First-principles data

## BaIrAsO6 in P312
PBEsol+SOC results
highest spin magnetic moment among all atomic sites: 0.008 Bohr magnetons

## MgZn2Sb2 in P-3m1
SevenNet-l3i5 (machine-learned potential) results
ΔE_f: -0.13 eV atom⁻¹

## ZnCd4SSe4 in Imm2
r2SCAN meta-GGA results
electron effective mass m*: 0.11 m_0

## InAlTe3 in P2_1/m
SOGGA results
remark: without LO-TO splitting
maximum zone-center phonon frequency (no LO-TO splitting): 386 cm⁻¹